MS-B86bl predicts that the (11-20) surface of SrIrZn2 (space group R-3m) (6.4 Å film) (remark: doubtful: it includes the strain energy of another functional's geometry) has a surface energy of 1.09 J/m². r²SCAN predicts that a (101)-oriented Rb2OsCl4Br2 surface (space group I4/mmm, No. 139) (film 11.6 angstroms in thickness) has an electron affinity of 4.97 eV. MACE-MPA-0 (machine-learned potential) gives tin incorporated on the indium sublattice (SnIn) in Mg2CuInSe4 (space group Cm, No. 8) (1 of 6 replaced) a substitution energy of 0.76 eV. MACE-MPA-0+D3(BJ) (machine-learned potential) gives rubidium incorporated on the sodium sublattice (RbNa) in NaSeAsS (space group Cc, No. 9) (1 of 8 replaced) a substitution energy of 0.45 eV. GGA-PBEsol gives a neutral vanadium-site vacancy (v_V) (next to 8 Pd and 4 V) in V5Pd7 (space group C2/m, No. 12) (36 atoms per supercell) a density of states within about 0.4 eV of the Fermi level of 0.996 states/eV per atom, a spin polarisation near the Fermi level of 0.94 %, a net spin moment of the cell of 2.199 μB and a largest spin moment on one atom of 0.783 μB. rev-vdW-DF2 predicts that MgPb4Se5 (space group C2/m, No. 12) has a hole mass (harmonic mean over directions) of 0.176 m_e. r2SCAN+rVV10 gives a (110)-oriented NbPd3Zn2 surface (space group P4/mmm, No. 123) (film 4.0 angstroms in thickness) a density of states within about 0.2 eV of the Fermi level of 0.751 states/eV per atom. r2SCAN+SOC gives a neutral silicon-site vacancy (VSi) (site 7 of 8) in SnGeSi4 (space group P3m1, No. 156) (36 atoms per supercell) a density of states within about 0.4 eV of the Fermi level of 0.134 states/eV per atom. r²SCAN predicts that Ca5LaAg4Ga2 (space group I4mm, No. 107) (dopants on mutually distant sites) (remark: doubtful) has an interaction energy of the pair (negative for attraction) of -0.273 eV. GGA-PBEsol predicts that chromium incorporated on the vanadium sublattice (Cr_V) (5-fold site) in Ti2V3C4 (space group C2/m, No. 12) (1 of 9 replaced) has a density of states within about 0.4 eV of the Fermi level of 0.433 states/eV per atom. r2SCAN+SOC gives lead incorporated on the arsenic sublattice (PbAs) (site 3 of 3) in Ca2NbNi3As4 (space group C222, No. 21) (1 of 12 replaced) a density of states within about 0.4 eV of the Fermi level of 0.464 states/eV per atom. r²SCAN predicts that a (110)-oriented AgCu5Zn4 surface (space group P4/mmm, No. 123) (film 8.3 angstroms in thickness) (remark: doubtful: the cells may differ in a second way, such as a distortion that only some of them made, so their differences needn't come from the stated change) has a mean distance to the nearest neighbour of 2.519 Å, a distance between the film's outermost nuclei of 7.077 Å and a shortest distance between two atoms of 2.457 Å. r²SCAN predicts that nitrogen incorporated on the oxygen sublattice (NO) (site 1 of 3) in HfAsO4F (space group C2/m, No. 12) (1 of 16 replaced) (remark: doubtful) has a calculated widest gap near the Fermi level of 2.605 eV. r2SCAN+rVV10+SOC predicts that LaPdGa (space group P-62m, No. 189) has a density of states within about 0.2 eV of the Fermi level of 0.631 states/eV per atom. r²SCAN predicts that a (11-20)-oriented PtPdNi2 surface (space group R-3m, No. 166) (film 5.3 angstroms in thickness) has a magnetic moment of 0.57 μB per atom. DFT-LDA predicts that a neutral Ge vacancy in La2GeMoO8 (space group I-4) (48-atom cell) (remark: doubtful) has a calculated widest gap near the Fermi level of 1.615 eV.